[harmonic transition-state theory on rev-vdW-DF2] reaction Mo(CH3C(CH2)(CH3)N)((CH3)3CN)(N(CH3)2)2* → Mo((CH3)3CN)(N(CH3)2)2* + CH3C(CH2)(CH3)N* on Mo/N-terminated β-Mo2N(001) (remark: this method missed its lab check on barriers): log10 of the forward rate coefficient in s⁻¹ at 200 °C = 0.2, log10 of the forward rate coefficient in s⁻¹ at 300 °C = 2.4, log10 of the forward rate coefficient in s⁻¹ at 400 °C = 4.0, log₁₀(k_−1/s⁻¹), reverse step, per site with θ = 1 for each reacting adsorbate, T = 300 °C = 1.0
[r2SCAN+rVV10//rev-vdW-DF2] RuCp2 adsorbed on Al-terminated RuAl(100) precovered with 16.1 H per nm², 1.61 nm² cell (remark: the same calculation in rev-vdW-DF2 missed its lab check on clean surfaces): E_ads (negative if bound) = -1.65 eV
[RPBE-D3//r2SCAN+rVV10] SiF4/GaN(10-10) adsorption system with a bare substrate, coverage 1.01 per nm², intact (remark: not checked against measurements; partly dissociated, with a bond stretched by over 18%): adsorption energy E_ads (negative = exothermic) = -1.84 eV
[PBEsol on r2SCAN+rVV10 geometries] (Al, Nb) co-doped BaTiO3 perovskite (1 Al and 1 Nb on Ti sites per 8 f.u.), lowest arrangement found, stress-free, space group Cm, pseudocubic axes a ≤ b ≤ c (remark: not checked against measurements): average a-axis dynamical effective charge of oxygen = -3.01 e, average Z*bb(O) = -3.01 e, ⟨Z*cc⟩ of O = -2.94 e
[PBEsol on r2SCAN+rVV10 geometries] free-standing Hf0.5Zr0.5O2 slab (parent phase: polar orthorhombic Pca21, orientation: (111), cation layers: 6), polar axis c, Hf and Zr in alternate planes, 1×2 cell, with 2 × (OH⁻ added on the positive face and H⁺ added on the negative face), doped with 2 Y for Hf and 1 O vacancy per 91 Å² cell, dopants in the outermost cation layer at the polarization's positive face (remark: the same calculation in r2SCAN+rVV10 missed its lab check; includes a lasting rearrangement of the host): E_seg(Y) relative to the slab's central layers (negative means segregation is preferred) = -1.611 eV per Y
[PBEsol on HSE06 geometries] m-O2Zr, scandium–titanium complex (Sc_{Zr}–Ti_{Zr}), charge 0, spin 1/2, about C1 symmetry, nucleus: Sc with 7 O at 2.12 to 2.34 Å, part of the defect, 2.19 Å from the atom with the most spin (remark: transition-metal guests' couplings missed their lab check; a lower, rearranged state exists): scandium-45 isotropic hyperfine constant = -8.87 MHz, axial ⁴⁵Sc HFC parameter b (A∥ = A_iso + 2b) = 0.37 MHz
[detailed balance with unit sticking on r2SCAN+rVV10//rev-vdW-DF2] CH2CNH adsorbed on CoSi2(110) exposing both Co and Si atoms (remark: the same calculation in rev-vdW-DF2 missed its lab check on binding energies): log₁₀ of the desorption rate coefficient in s⁻¹ at 200 °C = -9.1, log₁₀ of the desorption rate coefficient in s⁻¹ at 300 °C = -4.3, log₁₀ of the desorption rate coefficient in s⁻¹ at 400 °C = -1.0
[r2SCAN-D4//rev-vdW-DF2] solid Y(C11H24N3)(C5H5)2 (C11H24N3 has SMILES CC(C)[N-]C(=NC(C)(C)C)NC(C)C), molecular crystal, space group Pbca, 8 formula units per primitive cell, hypothetical packing copied from the Er analogue (remark: the same calculation in rev-vdW-DF2 missed its lab check on differences between like compounds): static energy of sublimation ΔE_sub, phonons and molecular vibrations excluded = 119.7 kJ/mol, ΔH_sub(298 K) estimated as ΔE_static − 2RT = 114.8 kJ/mol, D4 term of the sublimation energy excluding zero-point and thermal effects = 79.0 kJ/mol